First-principles data

GGA-PBEsol run on TiAg2Al (Fm-3m) finished: lowest Γ-point phonon frequency excluding acoustic modes (imaginary reported as negative) = 114.0 1/cm
PET-OMat-S (machine-learned potential) run on Fe4CoMn3 (P4/mmm) (remark: without LO-TO splitting) finished: top zone-centre optical mode = 269 1/cm
HSE run on Mg4LaAl3 (P4/mmm, no. 123) finished: ΔE_f = -0.16 eV atom⁻¹
MACE-MPA-0 (machine-learned potential) run on ordered Mg0.5Cd0.5MnTe2 (R3m, no. 160) (remark: not the ground state) finished: volume = 34.4 A^3/atom
r²SCAN run on CrO (chromium monoxide) (P4_2/mmc, no. 131), -0.8% (001) biaxial strain (remark: doubtful) finished: harmonic average of the effective mass of holes over crystal directions = 3.666 m₀
PBEsol+DMFT run on VReSe4 (Cm), at 6 GPa finished: maximum long-time d-shell magnetic moment in the paramagnetic phase = 0.127 μB, largest instantaneous d-shell moment m_inst = 1.776 μB, quasiparticle mass enhancement = 1.081
PBE0 run on CuTa2O6 (copper(II) tantalate) (P4_2/mnm, no. 136) finished: net spin moment = 0.11 μB per atom
SevenNet-0 (machine-learned potential) run on Cd7BeS6Se2 (P3m1, no. 156) finished: K_0 = 53 GPa
PET-OMat-S (machine-learned potential) run on FeCoNi2 (I4/mmm, no. 139) finished: ΔE_f = -0.06 eV atom⁻¹
r²SCAN run on NbP2 (niobium diphosphide) (C2/m, no. 12), -3% (010) biaxial strain, out-of-plane dimension fixed finished: mean NN distance = 2.396 Å, shortest Nb–X distance (X in the first shell) = 2.516 Å, maximum distance from Nb to its first-shell neighbors = 3.294 Å
GGA-PBEsol run on ordered Ga0.875Al0.125Te0.25Se0.75 (P3m1, no. 156), uniaxial strain ε = +2% along [1-100] finished: harmonic average of the effective mass of holes over crystal directions = 0.208 m₀
DFT-LDA run on Pt2Ni3Sn4 (P3m1, no. 156) finished: ΔE_f = -0.42 eV atom⁻¹